Computed values

Q: What does r²SCAN+rVV10 give for initially bare α-MoO3(010), after replacing 5.4 O per nm² by S (1.29 nm² surface cell) (remark: from a provisional projection; the slab may be too thin)?
A: The average S–Mo ICOHP of added S bonded to 1 Mo is -7.76 eV and the avg. S-Mo bond order from ICOBI, added S on 1 Mo is 1.98.